Calculated properties

According to r2SCAN+SOC, Hf₃CN₂ (Immm) has a density of states within about 0.2 eV of the Fermi energy of 0.248 states/eV per atom.